Task: estimate the r2SCAN meta-GGA result for the cesium gold iodide Cs$_{2}$AuI in Fm$\bar{3}$m.
Answer: ΔH$_{f}$ -1.11 eV/atom

Task: estimate the r2SCAN meta-GGA result for Cd2Zn3Te5 in I-4m2.
Answer: ΔH$_{f}$ -0.55 eV/atom

Q: What does PET-OMat-S (machine-learned potential) give for AlSc3GaN5 in R3m?
A: The VRH shear modulus G is 124.5 GPa, the VRH Young's modulus is 308.7 GPa, the C$_{11}$ is 396.9 GPa, the C$_{12}$ is 114.6 GPa, the C$_{13}$ is 78.76 GPa and the C$_{33}$ is 438.3 GPa.

Q: What does DFT-LDA give for ordered Mg$_{0.25}$Hg$_{0.5}$Zn$_{0.25}$Se in R3m (uniaxial [0001] strain of +2.4%)?
A: The total energy per atom referenced to zero strain is 2.961 meV atom⁻¹ and the uniaxial stress (+ tensile, − compressive) is 1.581 GPa.

Task: estimate the r2SCAN meta-GGA result for Ca$_{3}$PBr$_{3}$ in Pm$\bar{3}$m.
Answer: cell volume per atom 28.8 A^3/atom

Task: estimate the r2SCAN meta-GGA result for the lithium gold carbide LiAuC$_{2}$ in P$\bar{6}$m2.
Answer: static dielectric constant κ 7.6

Task: estimate the WC result for the yttrium copper sulfide YCuS$_{2}$ in P2/m.
Answer: m$_{h}$* (harmonic average over directions) 0.502 mₑ

Task: estimate the PET-OMat-S (machine-learned potential) result for ordered InP$_{0.8}$Sb$_{0.2}$ in I$\bar{4}$.
Answer: C$_{44}$ 37.72 GPa, ν$_{H}$ 0.267, empirical Vickers hardness estimate 4.302 GPa, polycrystalline longitudinal sound velocity 4.310 km/s, aggregate shear-wave velocity V$_{S}$ 2.430 km/s and Debye temperature from elastic constants 264.4 K